Relaxed structures from a DFT study of Li on Al's site in ScAl7N8 (Cm)

They can include metastable forms and reference structures, such as a clean host or a free molecule. Learned potentials proposed many of the starting structures, and made any amorphous part.

A periodic cell (Al55LiN64Sc8, charge +2, atomic moments summing to 1.4 μB), relaxed in r2SCAN with forces of up to 0.16 eV/Å left:
128
Lattice="-10.0372 -6.3218 -0.0035 10.0372 -6.3218 0.0035 0.0141 -6.3218 10.9645" pbc="T T T"
Al 0.073 -9.467 0.036
N 1.993 -9.479 0.014
Sc 5.043 -9.481 0.039
N -3.065 -9.427 0.003
N -8.096 -6.29 -0.003
N -2.665 -6.297 0.044
Sc -0.097 -6.323 0.005
N 2.039 -6.308 0.007
Al 5.071 -6.28 0.027
N 7.075 -6.302 0.018
N -2.874 -3.136 0.019
Li -4.524 -6.079 0.47
Al -8.209 -7.873 0.931
Al -2.383 -7.916 0.934
Al 2.559 -7.873 0.94
Al 2.553 -4.759 0.937
N 4.464 -4.718 0.937
Al 2.572 -11.069 0.954
Al -2.52 -10.987 0.951
N -0.64 -10.895 1.017
N -0.528 -8.027 1.022
Al 7.625 -7.902 0.956
N 4.457 -7.761 0.986
Al -2.364 -4.691 0.973
N -0.499 -4.604 1.024
N -0.381 -1.65 0.985
N -5.638 -4.725 1.064
N -3.068 -7.895 2.74
Al 5.069 -7.876 2.739
Al 5.056 -4.758 2.719
Al -0.018 -14.232 2.843
N -3.088 -11.07 2.761
N 1.928 -11.051 2.764
Al 0.028 -11.025 2.754
Al 5.059 -11.038 2.755
N -8.116 -7.916 2.779
Al 0.075 -7.922 2.763
N 1.973 -7.916 2.765
N 7.002 -7.884 2.751
N -3.064 -4.749 2.758
Al 0.075 -4.715 2.767
N 1.976 -4.721 2.761
Al -4.843 -7.907 3.138
N -5.638 -6.344 3.514
N 4.416 -6.305 3.534
Al 2.496 -12.632 3.634
N -0.618 -9.468 3.566
Al 2.531 -6.325 3.64
N -0.626 -3.168 3.568
Al -2.443 -12.632 3.664
N -0.528 -12.622 3.679
Al -7.466 -9.487 3.66
N -5.547 -9.499 3.673
Al -2.475 -9.518 3.656
Al 2.599 -9.484 3.655
N 4.521 -9.464 3.691
Al 7.529 -9.482 3.661
Al -2.404 -6.284 3.661
N -0.502 -6.318 3.658
N -2.953 -12.65 5.485
Al 0.05 -12.641 5.522
N 2.016 -12.647 5.496
Sc 4.991 -12.613 5.52
N -7.948 -9.489 5.479
N -3.043 -9.496 5.498
Sc 0.02 -9.488 5.486
N 2.085 -9.487 5.48
Al 5.068 -9.484 5.509
N 7.011 -9.479 5.511
N -2.976 -6.328 5.466
Al 0.045 -6.329 5.506
N 2.002 -6.326 5.498
Sc 5.019 -6.338 5.475
Sc 0.013 -3.172 5.494
Al -4.979 -9.512 5.564
Al -2.438 -14.208 6.424
Al 2.564 -14.245 6.435
Al -7.49 -11.059 6.426
Al -2.455 -11.095 6.433
Al 7.57 -11.079 6.424
Al 2.562 -11.045 6.428
Al -2.471 -7.893 6.417
Al 2.551 -7.923 6.419
N -0.592 -7.814 6.45
N -0.561 -14.138 6.467
N -0.579 -11.157 6.465
N -5.603 -11.001 6.495
N 4.447 -10.954 6.494
N -5.582 -7.998 6.472
N 4.433 -8.01 6.47
N -0.589 -4.844 6.455
N -3.071 -14.236 8.24
Al 0.064 -14.219 8.227
N 1.967 -14.227 8.24
N -8.119 -11.068 8.228
Al 0.06 -11.102 8.209
N 1.959 -11.089 8.232
Al 5.067 -11.1 8.25
N 6.965 -11.051 8.239
Al -4.952 -10.987 8.218
Al 5.11 -8.082 8.158
Al -4.981 -7.935 8.248
N -3.072 -7.934 8.235
Al 0.009 -7.905 8.202
N 1.922 -7.913 8.229
Al 0.004 -4.74 8.209
N -3.081 -11.077 8.26
N -0.568 -12.655 8.985
N 4.404 -9.556 9.046
N -5.631 -9.502 9.049
N -0.623 -6.328 8.976
Al 2.522 -15.81 9.139
N -5.673 -12.716 9.068
Al -2.437 -12.655 9.142
Al 7.527 -12.652 9.096
Al -7.678 -12.648 9.133
Al -2.426 -9.493 9.143
N -0.514 -9.503 9.118
Al 2.503 -9.504 9.097
Al -2.446 -15.805 9.157
N -0.531 -15.807 9.161
Al 2.576 -12.657 9.16
N 4.512 -12.667 9.157
N -5.385 -13.429 10.123
Sc 9.876 -12.52 10.932
Al 0.017 -9.53 10.933
Sc -5.126 -15.58 10.951
N 2.017 -9.468 10.96

A periodic cell (Al27LiN32Sc4, charge +4), relaxed in r2SCAN with forces of up to 0.64 eV/Å left:
64
Lattice="-5.0116 6.3218 5.4805 5.0116 6.3218 -5.4805 -5.0257 6.3218 -5.484" pbc="T T T"
Al 0.018 11.056 -8.035
Al -2.495 9.468 -7.301
N -0.608 9.475 -7.298
Al -2.421 12.654 -7.259
N -0.548 12.662 -7.26
N -3.075 6.346 -5.473
N 2.498 6.347 -5.482
N 1.999 9.438 -5.461
N -3.054 9.513 -5.472
N -2.994 12.656 -5.47
Al -5.026 15.761 -5.454
N -3.05 15.811 -5.476
Sc -0.101 9.265 -5.381
Sc -5.081 12.65 -5.35
N -0.9 6.387 -4.856
N -0.559 11.052 -4.565
Al -3.279 7.935 -4.512
Al 2.677 7.961 -4.524
N -5.673 10.947 -4.48
Al -2.463 11.086 -4.542
Al -2.473 14.223 -4.547
N -5.66 14.362 -4.477
N -0.564 5.36 -4.442
N -5.352 8.05 -4.441
N -5.347 17.279 -4.426
Al 0.069 11.079 -2.797
N -3.085 4.764 -2.662
N 1.99 4.774 -2.724
N -3.09 7.942 -2.664
N 1.987 7.925 -2.735
Al -5.014 11.061 -2.742
N -3.091 11.089 -2.728
Al -4.997 14.256 -2.725
N -3.081 14.264 -2.744
Al -5.004 7.948 -2.568
Al 0.151 4.808 -2.484
Al 0.199 7.928 -2.34
N -0.556 12.663 -2.107
Al -2.397 12.687 -1.97
N -0.542 3.211 -1.857
N -0.597 6.372 -1.899
N -5.609 12.671 -1.923
Al -2.483 3.169 -1.82
Al -2.515 6.357 -1.807
N -5.623 9.528 -1.825
Al -2.489 9.533 -1.812
N -0.547 9.514 -1.823
Al -7.495 9.562 -1.825
Al -7.492 12.673 -1.848
Li -4.321 12.406 -0.531
Sc -0.291 12.66 -0.118
Al 0.003 3.251 -0.007
Al -4.969 6.311 0.044
N -3.032 6.341 0.032
N -3.003 9.575 0.033
Sc -5.107 9.61 0.113
Al -2.526 4.725 0.944
N -5.585 7.865 0.93
Al -2.515 7.95 0.955
Al -2.322 11.049 0.984
Al -8.269 11.073 0.973
Al -4.944 7.93 2.696
N -3.073 4.763 2.759
N -3.076 7.938 2.761

A periodic cell (Al55LiN64Sc8, charge +4), relaxed in r2SCAN with forces of up to 0.22 eV/Å left:
128
Lattice="-10.0372 -6.3218 -0.0035 10.0372 -6.3218 0.0035 0.0141 -6.3218 10.9645" pbc="T T T"
N -3.011 -9.456 0.032
N 2.019 -9.496 0.008
Al 5.113 -6.362 0.009
Sc -0.076 -6.329 -0.001
N 2.06 -6.34 0.006
N 7.17 -6.329 0.023
N -3.01 -3.2 0.024
N 2.021 -3.178 0.013
Sc -5.111 -9.418 0.087
Sc -5.106 -3.36 0.073
N -5.883 -6.263 0.621
Al 1.77 -11.072 0.942
Al -8.279 -7.921 0.937
Al -2.375 -7.905 0.947
Al 2.572 -7.885 0.938
N 4.502 -7.903 0.937
Al 2.559 -4.8 0.945
Al -2.383 -4.75 0.936
Al -2.445 -10.998 0.966
N -0.398 -10.936 0.997
N -0.524 -8.027 1.021
Al 7.59 -7.981 0.961
N -5.551 -7.298 1.022
N 4.487 -4.843 0.951
N -0.529 -4.629 1.022
N -0.392 -1.725 0.998
Al -4.947 -11.099 2.732
N -3.059 -7.877 2.745
Al 5.093 -7.881 2.727
N -3.06 -4.759 2.741
N -3.034 -11.072 2.753
N 1.921 -11.061 2.783
N -8.115 -7.904 2.778
Al 0.088 -7.924 2.761
N 1.989 -7.925 2.751
N 7.007 -7.898 2.751
Al 0.085 -4.726 2.761
N 1.986 -4.73 2.756
Al -0.019 -14.246 2.858
Al -0.023 -11.043 2.855
Al -4.866 -7.863 3.039
Al 5.216 -11.068 3.18
N 4.436 -6.33 3.519
Al -7.453 -9.49 3.65
N -5.526 -9.474 3.622
N -0.624 -9.461 3.565
N -5.643 -6.302 3.589
Al 2.543 -6.328 3.64
N -0.618 -3.187 3.569
Al -2.449 -12.646 3.687
N -0.537 -12.645 3.699
Al 2.482 -12.641 3.671
Al -2.485 -9.491 3.665
Al 2.577 -9.478 3.66
N 4.505 -9.47 3.66
Al 7.565 -9.463 3.674
Al -2.367 -6.331 3.678
N -0.483 -6.324 3.655
N -2.961 -12.645 5.491
Al 0.048 -12.646 5.55
N 2.017 -12.648 5.518
Sc -10.009 -9.492 5.494
N -7.938 -9.485 5.464
Al -4.968 -9.5 5.541
N -3.038 -9.485 5.488
Sc 0.023 -9.476 5.492
N 2.095 -9.486 5.475
N 6.995 -9.478 5.498
N -2.98 -6.319 5.464
Al 0.063 -6.321 5.508
N 2.015 -6.324 5.49
Sc 5.007 -6.322 5.489
Sc 4.99 -12.658 5.617
Al 5.066 -9.457 5.575
Al 2.564 -14.259 6.442
Al -2.458 -14.203 6.437
Al -7.475 -11.052 6.42
Al -2.455 -11.078 6.425
Al 7.573 -11.07 6.425
Al 2.563 -11.038 6.441
Al -2.462 -7.897 6.417
Al 2.553 -7.914 6.427
N -0.587 -7.806 6.443
N -0.59 -4.838 6.444
N -0.574 -14.144 6.47
N -0.57 -11.147 6.465
N -5.595 -10.966 6.472
N 4.447 -10.944 6.513
N -5.593 -8.036 6.514
N 4.432 -7.991 6.488
Al -4.987 -14.235 8.221
Al 0.085 -14.217 8.21
N 1.986 -14.234 8.248
N -8.117 -11.06 8.222
Al -4.971 -11.064 8.219
N -3.063 -11.068 8.238
Al 0.089 -11.073 8.204
N 1.99 -11.066 8.249
N 6.957 -11.029 8.239
N -3.079 -7.939 8.229
Al 0.024 -7.905 8.192
N 1.924 -7.908 8.232
Al 0.022 -4.741 8.193
N -3.077 -14.207 8.26
Al 5.061 -11.033 8.279
Al -4.974 -7.947 8.278
N -0.649 -6.323 8.919
N -5.646 -12.629 9.041
N -0.495 -12.643 8.974
Al 7.511 -12.647 9.045
Al -2.461 -15.784 9.143
N -0.537 -15.796 9.137
Al 2.537 -15.824 9.111
Al -7.523 -12.641 9.099
Al -2.338 -12.628 9.059
N -5.594 -9.515 9.12
Al -2.459 -9.504 9.136
N -0.533 -9.495 9.134
Al 2.535 -9.473 9.113
N 4.437 -9.461 9.12
Al 2.595 -12.652 9.155
N 4.539 -12.653 9.162
Li -4.359 -12.885 10.366
Al 0.039 -15.723 10.927
N -8.16 -12.653 10.932
Sc 9.731 -12.651 10.862
N -2.637 -12.646 10.947
Al 0.033 -9.581 10.923

A periodic cell (Al55LiN64Sc8, charge +4), relaxed in r2SCAN with forces of up to 0.33 eV/Å left:
128
Lattice="-10.0372 -6.3218 -0.0035 10.0372 -6.3218 0.0035 0.0141 -6.3218 10.9645" pbc="T T T"
N 2.027 -9.469 0.015
N -3.003 -9.449 0.019
Sc -0.072 -6.318 0
N 2.063 -6.303 0.01
Al 5.11 -6.275 0.008
N 7.167 -6.314 0.025
N -3.024 -3.196 0.034
N 2.015 -3.149 0.009
Sc 4.91 -9.54 0.097
Sc -5.097 -9.269 0.073
N -5.819 -6.401 0.591
Al 1.756 -11.053 0.941
Al -8.26 -7.893 0.939
Al -2.384 -7.897 0.933
Al 2.56 -7.843 0.945
Al 2.577 -4.756 0.938
Al -2.378 -4.746 0.948
N 4.506 -4.732 0.933
Al -2.447 -10.986 0.958
N -0.386 -10.924 0.999
N -0.526 -8.017 1.024
Al 7.588 -7.97 0.964
N 4.487 -7.791 0.954
N -5.515 -5.362 1.009
N -0.527 -4.621 1.02
N -0.409 -1.714 0.999
Al -4.944 -11.085 2.72
N -3.029 -11.074 2.749
N -3.059 -7.89 2.74
Al 5.093 -7.868 2.736
N -3.059 -4.771 2.746
N 1.924 -11.066 2.783
N -8.118 -7.909 2.781
Al 0.085 -7.923 2.764
N 1.987 -7.917 2.754
N 7.004 -7.898 2.753
Al 0.087 -4.724 2.761
N 1.99 -4.723 2.75
Al -0.024 -14.25 2.853
Al -0.017 -11.045 2.859
Al 5.169 -11.108 3.034
Al -4.822 -7.901 3.17
N 4.436 -6.315 3.516
N -0.618 -9.463 3.57
N 4.514 -9.495 3.622
N -5.643 -6.346 3.584
Al 2.542 -6.319 3.642
N -0.625 -3.188 3.565
Al 2.484 -12.651 3.672
Al -2.446 -12.648 3.685
N -0.535 -12.646 3.699
Al -7.457 -9.492 3.657
N -5.529 -9.5 3.657
Al -2.472 -9.507 3.67
Al 2.586 -9.479 3.652
Al 7.552 -9.479 3.667
Al -2.369 -6.318 3.679
N -0.485 -6.324 3.656
N -2.962 -12.647 5.489
N 2.015 -12.642 5.518
Sc -10.015 -9.492 5.488
N -7.943 -9.482 5.47
N -3.043 -9.494 5.495
Sc 0.029 -9.481 5.498
N 2.1 -9.484 5.467
Al 5.07 -9.468 5.545
N 7 -9.486 5.491
N -2.981 -6.33 5.464
Al 0.061 -6.327 5.51
N 2.015 -6.325 5.491
Sc 5.007 -6.325 5.487
Al 0.047 -12.645 5.55
Sc 4.988 -12.632 5.612
Al -4.971 -9.508 5.569
Al 2.564 -14.252 6.441
Al -2.454 -14.214 6.423
Al -7.49 -11.054 6.422
Al -2.459 -11.09 6.439
Al 7.576 -11.074 6.42
Al 2.565 -11.032 6.441
Al -2.464 -7.901 6.421
Al 2.563 -7.918 6.426
N -0.589 -7.814 6.443
N -0.586 -4.839 6.443
N -0.569 -14.144 6.465
N -0.576 -11.149 6.473
N -5.61 -10.975 6.478
N 4.445 -10.933 6.516
N -5.589 -8.022 6.508
N 4.444 -8.001 6.479
Al -4.966 -14.226 8.225
N -3.06 -14.227 8.235
Al 0.09 -14.22 8.205
N 1.99 -14.225 8.25
N -8.113 -11.062 8.229
Al 0.086 -11.073 8.212
N 1.987 -11.056 8.249
Al -4.997 -11.046 8.21
N 6.958 -11.034 8.233
N -3.083 -7.943 8.235
Al 0.02 -7.908 8.195
N 1.919 -7.91 8.226
Al 0.024 -4.747 8.194
N -3.086 -11.091 8.266
Al 5.063 -11.02 8.279
Al -4.978 -7.933 8.276
N -0.652 -6.326 8.922
N -5.646 -12.657 9.045
N -0.491 -12.65 8.975
Al 7.509 -12.647 9.046
Al -2.454 -15.791 9.132
N -0.528 -15.798 9.135
Al 2.533 -15.817 9.112
Al -7.528 -12.651 9.105
Al -2.332 -12.674 9.061
N -5.603 -9.505 9.118
Al -2.466 -9.509 9.145
N -0.542 -9.497 9.14
Al 2.537 -9.467 9.113
N 4.444 -9.453 9.127
Al 2.594 -12.638 9.156
N 4.536 -12.636 9.161
Li -4.326 -12.27 10.32
Al 0.034 -15.711 10.926
N -8.163 -12.64 10.932
N -2.64 -12.649 10.946
Sc 9.728 -12.644 10.865
Al 0.037 -9.565 10.928

A periodic cell (Al27LiN32Sc4, charge +4), relaxed in r2SCAN with forces of up to 0.52 eV/Å left:
64
Lattice="-5.0116 6.3218 5.4805 5.0116 6.3218 -5.4805 -5.0257 6.3218 -5.484" pbc="T T T"
Al 0.019 11.009 -8.034
Al -2.473 9.397 -7.292
N -0.601 9.428 -7.293
Al 2.534 9.425 -7.279
Al -2.41 12.626 -7.247
N -0.537 12.617 -7.248
N -3.054 6.295 -5.458
N -3.048 9.471 -5.465
N -2.983 12.624 -5.459
Al -5.012 15.703 -5.479
N -3.04 15.77 -5.461
Sc -0.082 9.341 -5.355
N 2.022 9.386 -5.433
Al -5.02 9.522 -5.445
Sc -5.07 12.63 -5.335
N -0.963 6.268 -4.827
Al -3.246 7.896 -4.488
Al 2.699 7.909 -4.487
N -5.653 10.919 -4.465
Al -2.464 11.057 -4.535
N -0.563 11.089 -4.54
Al -2.452 14.192 -4.532
N -5.663 14.334 -4.464
N -0.622 7.298 -4.414
N -5.336 8.001 -4.418
N -5.334 17.229 -4.429
Al 0.072 11.03 -2.772
N 2.001 4.713 -2.723
N 2 7.864 -2.715
Al -4.987 11.023 -2.715
N -3.071 11.015 -2.734
Al -4.997 14.214 -2.724
N -3.078 14.199 -2.724
N -3.078 4.696 -2.649
N -3.077 7.873 -2.644
Al 0.162 7.828 -2.474
Al -4.984 7.9 -2.545
Al 0.213 4.709 -2.326
N -0.556 12.617 -2.093
Al -2.403 12.6 -1.953
N -0.583 6.265 -1.885
N -5.591 12.605 -1.913
N -0.537 3.123 -1.814
Al -2.502 6.281 -1.791
N -0.53 9.425 -1.843
Al -7.497 9.491 -1.81
N -5.611 9.481 -1.81
Al -2.471 9.47 -1.807
Al -7.474 12.606 -1.844
Li -4.348 12.803 -0.464
Sc -0.288 12.618 -0.106
N -3.021 6.298 0.046
N -3.004 9.523 0.032
N -2.513 12.611 0.014
Al -4.959 6.322 0.056
Sc -5.105 9.685 0.11
N -5.56 7.901 0.925
Al -2.506 4.689 0.966
Al -2.516 7.913 0.96
Al -8.277 11.021 0.985
Al -2.321 10.996 0.971
Al -4.935 7.877 2.695
N -3.068 4.7 2.773
N -3.064 7.874 2.775

A periodic cell (Al55LiN64Sc8, charge +4), relaxed in r2SCAN with forces of up to 0.32 eV/Å left:
128
Lattice="-10.0372 -6.3218 -0.0035 10.0372 -6.3218 0.0035 0.0141 -6.3218 10.9645" pbc="T T T"
N 2.019 -9.466 0.008
N -3.01 -9.445 0.023
N 2.064 -6.306 0.004
Al 5.115 -6.289 0.006
N 7.175 -6.315 0.019
N -3.002 -3.185 0.027
N 2.024 -3.15 0.007
Sc 4.937 -9.555 0.085
Sc -5.108 -9.296 0.07
N -5.921 -6.369 0.632
Al 1.76 -11.041 0.94
Al -8.266 -7.896 0.937
Al -2.382 -7.895 0.935
Al 2.563 -7.848 0.942
N 4.491 -7.808 0.948
Al 2.574 -4.762 0.937
Al -2.374 -4.739 0.942
N 4.504 -4.749 0.935
Al -2.445 -10.985 0.955
N -0.389 -10.92 0.997
N -0.529 -8.015 1.02
Al 7.595 -7.967 0.967
N -5.579 -5.334 1.03
N -0.523 -4.619 1.017
N -0.392 -1.709 0.995
Al -4.943 -11.088 2.722
N -3.028 -11.069 2.745
N -3.059 -7.886 2.739
Al 5.093 -7.87 2.733
N -3.057 -4.767 2.74
N 1.991 -4.722 2.75
N 1.924 -11.063 2.78
N -8.113 -7.907 2.778
Al 0.088 -7.919 2.759
N 1.989 -7.916 2.752
N 7.006 -7.895 2.754
Al 0.09 -4.723 2.757
Al -0.02 -14.246 2.854
Al -0.016 -11.043 2.857
Al 5.173 -11.103 3.039
Al -4.821 -7.899 3.175
N 4.439 -6.318 3.515
N -0.617 -9.459 3.566
N 4.514 -9.494 3.624
N -5.64 -6.343 3.588
Al 2.546 -6.319 3.639
N -0.62 -3.186 3.562
Al -2.446 -12.643 3.684
N -0.535 -12.644 3.697
Al 2.484 -12.648 3.67
Al -7.458 -9.491 3.655
N -5.53 -9.499 3.655
Al -2.471 -9.503 3.668
Al 2.586 -9.477 3.651
Al 7.556 -9.476 3.665
Al -2.365 -6.313 3.675
N -0.48 -6.321 3.653
N -2.959 -12.643 5.487
Al 0.052 -12.643 5.547
N 2.02 -12.641 5.516
Sc -10.012 -9.491 5.487
N -7.939 -9.481 5.469
N -3.039 -9.487 5.492
Sc 0.031 -9.475 5.494
N 2.101 -9.483 5.465
Al 5.073 -9.467 5.541
N 7.003 -9.481 5.489
N -2.976 -6.325 5.46
Al 0.066 -6.323 5.506
N 2.018 -6.322 5.488
Sc 5.008 -6.323 5.486
Sc 4.994 -12.631 5.615
Al -4.967 -9.511 5.572
Al 2.566 -14.251 6.44
Al -2.453 -14.209 6.424
Al -7.481 -11.052 6.422
Al -2.454 -11.084 6.433
Al 7.578 -11.069 6.418
Al 2.566 -11.029 6.44
Al -2.462 -7.895 6.418
Al 2.565 -7.915 6.42
N -0.587 -7.806 6.441
N -0.584 -4.839 6.441
N -0.568 -14.141 6.463
N -0.571 -11.145 6.466
N -5.603 -10.976 6.484
N 4.447 -10.931 6.515
N -5.587 -8.023 6.507
N 4.445 -8.002 6.471
Al -4.97 -14.227 8.214
N -3.062 -14.221 8.237
Al 0.088 -14.214 8.203
N 1.991 -14.223 8.248
N -8.111 -11.059 8.226
Al -4.981 -11.059 8.223
Al 0.086 -11.072 8.207
N 1.988 -11.057 8.246
N 6.961 -11.028 8.23
N -3.077 -7.937 8.232
Al 0.026 -7.905 8.189
N 1.924 -7.908 8.223
Al 0.027 -4.74 8.191
N -3.072 -11.078 8.252
Al 5.066 -11.022 8.277
Al -4.973 -7.935 8.274
N -0.645 -6.323 8.918
N -5.642 -12.662 9.034
N -0.498 -12.645 8.974
Al 7.515 -12.641 9.041
Al -2.458 -15.785 9.135
N -0.532 -15.794 9.132
Al 2.538 -15.815 9.11
Al -2.344 -12.656 9.058
Al -7.517 -12.648 9.093
N -5.598 -9.507 9.114
Al -2.456 -9.504 9.137
N -0.533 -9.493 9.134
Al 2.539 -9.466 9.108
N 4.445 -9.455 9.12
Al 2.598 -12.638 9.152
N 4.541 -12.638 9.159
Li -4.38 -12.475 10.392
Al 0.034 -15.707 10.921
N -8.153 -12.634 10.931
N -2.642 -12.642 10.946
Sc 9.732 -12.637 10.86
Al 0.041 -9.566 10.923
Sc -0.057 -12.639 10.96

A periodic cell (Al55LiN64Sc8, charge +3, atomic moments summing to 0.7 μB), relaxed in r2SCAN with forces of up to 0.14 eV/Å left:
128
Lattice="-10.0372 -6.3218 -0.0035 10.0372 -6.3218 0.0035 0.0141 -6.3218 10.9645" pbc="T T T"
N -3.059 -9.455 0.004
Al 0.007 -9.445 -0.001
N 1.962 -9.448 0.005
N 2.04 -6.316 0.001
N 7.057 -6.324 0.008
Sc -5.042 -3.291 0.031
N -2.94 -3.159 0.003
N 2.03 -3.174 0.007
Sc -5.138 -9.304 0.058
N -7.716 -6.335 0.135
N -6.331 -6.413 0.697
Al -2.496 -11.026 0.924
Al -2.429 -7.905 0.916
N 4.462 -7.862 0.929
Al 7.597 -7.91 0.918
Al 2.554 -7.849 0.935
Al 2.561 -4.787 0.94
N 4.472 -4.771 0.927
Al -2.404 -4.744 0.926
N -0.571 -10.959 0.972
Al -8.214 -8.002 1.036
N -0.567 -8.028 1.008
N -5.864 -5.136 1.007
N -0.537 -4.614 0.996
N -0.288 -1.631 0.952
Al 2.337 -10.897 1.054
N -3.07 -11.081 2.736
N -3.094 -7.898 2.726
Al 0.055 -7.927 2.746
Al 5.077 -7.905 2.705
N 7.006 -7.9 2.719
N -3.104 -4.777 2.709
Al 5.068 -4.785 2.714
Al 0.061 -4.728 2.745
Al -0.029 -11.043 2.778
N 1.884 -11.049 2.822
N -8.146 -7.935 2.849
N 1.962 -7.925 2.75
Al -4.975 -4.841 2.793
N 1.968 -4.732 2.754
Al -0.046 -14.238 2.855
Al -4.873 -7.908 3.111
N -0.637 -9.471 3.545
N 4.42 -6.346 3.503
N -0.652 -3.187 3.535
N -5.552 -9.512 3.641
Al -2.494 -9.512 3.639
N 4.502 -9.534 3.594
Al 7.512 -9.505 3.628
N -5.672 -6.366 3.568
Al -2.412 -6.309 3.649
N -0.511 -6.325 3.646
Al 2.53 -6.334 3.638
Al 2.469 -12.654 3.69
Al -2.461 -12.645 3.66
N -0.548 -12.634 3.68
Al -7.471 -9.514 3.688
Al 2.58 -9.469 3.683
N -2.965 -12.65 5.47
Al 0.034 -12.645 5.53
N 1.996 -12.644 5.524
N -7.971 -9.492 5.492
Al -4.968 -9.497 5.549
N -3.036 -9.482 5.477
Sc 0.003 -9.477 5.477
N 2.075 -9.485 5.485
Al 5.067 -9.5 5.493
N 7.004 -9.497 5.472
N -2.972 -6.327 5.453
Al 0.049 -6.327 5.502
N 2.007 -6.327 5.495
Sc 5.001 -6.332 5.476
Sc -0.01 -3.178 5.475
Sc 4.996 -12.622 5.561
Al 2.554 -14.25 6.441
Al -2.458 -14.219 6.404
Al -7.481 -11.053 6.424
Al -2.456 -11.085 6.411
Al 7.569 -11.08 6.418
N -5.605 -10.962 6.45
Al 2.556 -11.041 6.442
N 4.445 -8.032 6.433
Al -2.463 -7.889 6.413
Al 2.568 -7.926 6.418
N -0.573 -14.148 6.452
N -0.575 -11.149 6.452
N 4.438 -10.947 6.503
N -5.593 -8.006 6.483
N -0.582 -7.804 6.459
N -0.586 -4.848 6.459
Al -4.944 -14.238 8.179
N -3.049 -14.243 8.21
Al 0.051 -14.218 8.211
N 1.962 -14.227 8.245
Al -4.952 -11.063 8.192
N -3.052 -11.05 8.219
Al 0.059 -11.086 8.2
N 1.966 -11.066 8.246
N 6.965 -11.051 8.233
N -3.069 -7.919 8.227
Al 0.031 -7.891 8.207
N 1.94 -7.894 8.249
Al 0.017 -4.743 8.207
N -8.108 -11.082 8.26
Al 5.064 -11.038 8.265
Al -4.975 -7.929 8.253
N -5.534 -12.658 8.949
Al -7.351 -12.652 8.997
N -0.559 -12.647 8.974
N -0.619 -6.322 9.012
Al -2.466 -15.795 9.132
N -0.536 -15.807 9.147
Al 2.533 -15.805 9.117
Al -2.436 -12.651 9.078
Al 2.578 -12.647 9.147
N 4.51 -12.646 9.144
Al 7.529 -12.645 9.098
N -5.604 -9.507 9.078
Al -2.437 -9.491 9.113
N -0.515 -9.488 9.117
Al 2.541 -9.484 9.102
N 4.439 -9.463 9.097
Li -4.636 -12.529 10.636
Sc 0.042 -18.855 10.874
Sc -0.084 -12.655 10.947
N -2.744 -12.644 10.95
Al 0.027 -9.55 10.909
Al 5.088 -12.645 10.962

A periodic cell (Al27LiN32Sc4, charge +4), relaxed in HSE06 with forces of up to 0.32 eV/Å left:
64
Lattice="-5.0116 6.3218 5.4805 5.0116 6.3218 -5.4805 -5.0257 6.3218 -5.484" pbc="T T T"
Al 0.013 11.012 -8.029
Al -2.476 9.406 -7.296
N -0.607 9.425 -7.317
Al 2.543 9.418 -7.272
Al -2.427 12.637 -7.259
N -0.55 12.615 -7.257
N -3.076 9.526 -5.491
N -2.987 12.63 -5.468
N -3.016 15.752 -5.475
Sc -0.079 9.316 -5.388
N 2.015 9.382 -5.438
Al -5.01 9.505 -5.444
Sc -5.068 12.633 -5.357
N -2.612 6.279 -5.272
N -1.313 6.338 -4.822
N -0.552 11.07 -4.551
Al 2.671 7.92 -4.479
N -5.653 10.918 -4.49
Al -2.451 11.079 -4.548
Al -2.44 14.177 -4.539
N -5.662 14.342 -4.491
N -5.259 17.247 -4.468
N -0.961 7.481 -4.422
N -5.364 7.995 -4.428
Al -2.968 8.031 -4.426
Al 0.057 11.027 -2.775
N 1.994 4.711 -2.73
N 1.958 7.857 -2.732
Al -4.968 11.012 -2.745
N -3.055 11.002 -2.746
Al -4.972 14.215 -2.748
N -3.058 14.214 -2.744
N -3.087 4.686 -2.621
Al 0.085 7.792 -2.613
Al -4.989 7.893 -2.58
N -3.098 7.885 -2.597
Al 0.199 4.696 -2.336
N -0.566 12.606 -2.053
Al -7.35 12.593 -1.972
N -5.511 12.609 -1.963
Al -2.453 12.606 -1.95
N -0.593 6.246 -1.892
N -0.535 9.411 -1.871
N -0.535 3.104 -1.823
Al -2.508 6.277 -1.776
Al -7.511 9.468 -1.833
N -5.623 9.474 -1.832
Al -2.468 9.478 -1.785
Li -4.501 12.68 -0.306
Sc -0.383 12.65 -0.073
Al -4.956 6.304 0.046
Al 0.027 9.361 -0.045
N -2.537 12.609 0.022
N -3.019 6.294 0.056
N -3.011 9.538 0.051
Sc -5.118 9.633 0.078
N -5.548 7.876 0.927
Al -2.503 4.675 0.952
Al -2.512 7.914 0.954
Al -8.257 10.932 1.036
Al -2.332 10.994 0.985
Al -4.943 7.856 2.705
N -3.068 4.707 2.781
N -3.059 7.855 2.792
